[r2SCAN] (11-20) PdNiF2 surface (space group R-3m, #166), 7.1 Å thin film (remark: doubtful): electron work function = 4.03 eV
[HSE06] Fe2Ni5 (space group C2/c, #15) (remark: doubtful: it includes the strain energy of another functional's geometry): ΔEf = -0.14 eV atom⁻¹
[LDA] (0 0 1) SrCu2In5 surface (space group C2/m, #12), 4.0 Å thin film: γ_surf = 1.01 J/m^2
[HSE06] (10-10) AgF surface (space group P63/mmc, #194), 7.9 Å thin film (remark: doubtful: it includes the strain energy of another functional's geometry): γ_surf = 0.28 J/m^2
[r2SCAN] CrPt6Ga (space group P4/mmm, #123), point defect Cr_{Ga}^{0}, vs. pure elements, 32 atoms/cell: formation energy = 0.47 eV
[HSE06] Ba5Sr2 (space group R-3m), (11-20) surface, 10.2 Å film: calculated band gap Eg = 0.00 eV
[HSE06] (1 0 0) LaPd4Sn2 surface (space group P42/mnm, #136), 8.0 Å thin film: calculated band gap Eg = 0.00 eV
[HSE06] CoPtNiSi3 (space group R3m): density of states within about 0.2 eV of the Fermi energy = 0.368 states/eV per atom
[PBEsol] NbIrNi4 (space group F-43m, #216), point defect Ni_{Ir}^{0}, supercell size: 24 atoms: density of states within about 0.4 eV of the Fermi energy = 1.092 states/eV per atom
[vdW-DF2] (1 1 1) Ba2OsH6 surface (space group Fm-3m, #225), 9.2 Å thin film: γ_surf = 0.52 J/m^2
[PET-OMAD-S (machine-learned potential)] (0 0 1) K2NbCl2Br4 surface (space group C2/m, #12), 17.7 Å thin film: γ_surf = 0.07 J/m^2
[LDA] (1 0 0) BaHfWN4 surface (space group P21/m, #11), 10.8 Å thin film: calculated smallest direct gap = 1.401 eV
[PBEsol] Pd5Sn7 (space group I4mm, #107), point defect As_{Sn} (site 2 of 3), 1 of 21 replaced: density of states within about 0.4 eV of the Fermi energy = 0.396 states/eV per atom
[r2SCAN+SOC] Ba4Sn11Ge (space group Imm2) (remark: doubtful: it includes the strain energy of another functional's geometry): ΔEf = -0.46 eV atom⁻¹
[HSE12s] (1 0 1) ScTi4Rh5 surface (space group P4/mmm, #123), 11.7 Å thin film: calculated band gap Eg = 0.00 eV
[HLE17] ZnIn2Se2S2 (space group Cmm2, #35): directional harmonic mean hole mass ⟨1/mh*⟩⁻¹ = 0.497 m_0
[r2SCAN] wolframite-type ScNbO4 (space group P2/c, #13), point defect Mo_{Sc}, 1 of 4 replaced: net spin magnetisation per cell = 3 μB, highest spin moment of any atom = 1.834 μB
[PBEsol] RhAsTe, thin (001)-oriented layer, ≈12 Å thick, As → P substitution at the outermost As sites: conduction band minimum below the vacuum level = 4.76 eV
[PBEsol] SrIn8 (space group I4/mmm, #139), point defect Sr_{In}^{0} (next to 11 In and 1 Sr), 27-atom simulation cell, In-rich chemical potentials: formation energy = 0.59 eV
[HSE06] (1 1 0) Y5CuIn4 surface (space group P4/mmm, #123), 7.4 Å thin film: calculated band gap Eg = 0.00 eV
[r2SCAN] CaB12Sn (space group Fm-3m, #225), point defect V_{Ca}^{0}, supercell size: 56 atoms: mean outward relaxation of the nearest neighbours around the defect = -0.004 angstrom, greatest distance moved by any host atom = 0.009 angstrom
[r2SCAN] Y3Ni2Si2 (space group Immm), (010) surface, 8.1 Å film: calculated band gap Eg = 0.00 eV
[PBEsol] CaLa3Te4 (space group P63/mmc, #194), point defect La_{i}^{0}, supercell size: 64 atoms: density of states within about 0.4 eV of the Fermi energy = 0.632 states/eV per atom
[PBEsol] YScPd2, (110) film, about 7 Å thick, with Pt for the outermost Pd: density of states within about 0.2 eV of the Fermi energy = 0.662 states/eV per atom